With r2SCAN, we obtain for an Ir interstitial defect (Irᵢ) in Ta₄N₅ (I4/m) an Ir Bader charge of -0.10 e, a local magnetic moment on Ir of 0 Bohr magnetons, a defect relaxation volume of 10.0 Å³ and a shortest iridium-nitrogen distance of 1.97 Å. Calculations on interstitial Ir in Mo3Si (Pm-3n) with r2SCAN yield an Ir Bader charge of -2.21 e, a local magnetic moment on Ir of 0 Bohr magnetons, a defect relaxation volume of 24.0 Å³, a shortest iridium-silicon distance of 2.13 Å and a shortest iridium-molybdenum distance of 2.48 Å.